{"compound": "fluorinated α-Al2O3(0001), θ(F) = 15.3 nm⁻²", "system": "top Al atom (originally bonded to 3 O and 3 F) carrying 2 NH2 (the surface has 2 F fewer), in-plane supercell area: 1.37 nm2", "method": "r²SCAN+rVV10", "remark": "a state may be metastable", "Bader charge of the Al atom [e]": 2.58, "total Bader charge of the ligands [e]": -1.60, "outward displacement of the Al atom [Å]": 0.10, "length of the Al atom's shortest bond to the surface [Å]": 1.79, "number of the Al atom's remaining bonds to the surface": 4}
{"compound": "sixfold-coordinated site on the α-AlF3 (01-12) surface", "system": "top Al atom (originally bonded to 6 F) carrying 1 DME (DME = 1,2-dimethoxyethane), in-plane supercell area: 1.92 nm2", "method": "r²SCAN+rVV10", "Bader charge of the Al atom [e]": 2.66, "total Bader charge of the ligands [e]": 0.08, "outward displacement of the Al atom [Å]": -0.09, "length of the Al atom's shortest bond to the surface [Å]": 1.76, "number of the Al atom's remaining bonds to the surface": 5}